DFT results

Calculations on CsRh4P3 (P4/mmm) with r2SCAN meta-GGA yield a density of 6.91 g/cm³, an energy above competing phases of 62 meV/atom, a cohesive energy of 4.87 eV/atom and a states at Fermi level of 0.49 per eV per atom. Calculations on Br3 Cr1 In1 (C2/c) with r2SCAN+rVV10 yield a density of 4.65 g/cm³, an energy above competing phases of 22 meV/atom and a cohesive energy of 3.03 eV/atom. Calculations on Cu1 S4 Sc1 Zn2 (R3m) with r2SCAN meta-GGA yield a density of 3.96 g/cm³, an energy above competing phases of 82 meV/atom and a cohesive energy of 3.99 eV/atom. Calculations on B1 C2 N1 (Pmm2) with r2SCAN+D4 yield a density of 3.47 g/cm³ and an energy above competing phases of 521 meV/atom.